Simulation summary

At the r²SCAN50 level, GaIn2P2As (I-4m2) (ε_biax = +3% in the (001) plane, all other strains zero) shows a computed smallest direct gap of 2.870 eV.